Computed values

(111) surface of iridium strained by +0.4% / RPBE / d-band centroid: -2.15 eV / lowest swap energy with the first subsurface layer: 0.00 eV / OH adsorption energy relative to the scaling line: 0.18 eV
Rh3Sn/Re(0001) (ε = +1.5%, T = 180 °C) / PBE / d-band centroid: -1.87 eV / lowest swap energy with the first subsurface layer: 1.05 eV / energy change upon adsorption of CO: -1.56 eV / CO–metal stretching vibration frequency in the atop geometry: 443 cm⁻¹
Rh3Cu/Ru(0001) at −1.7% strain, 250 °C / RPBE / d-band centroid: -1.79 eV / lowest swap energy with the first subsurface layer: 0.60 eV / energy change upon adsorption of CO: -1.56 eV
Pd3Rh on Rh/Pt(111) with an applied strain of +1.5% / PBE / d-band centroid: -2.07 eV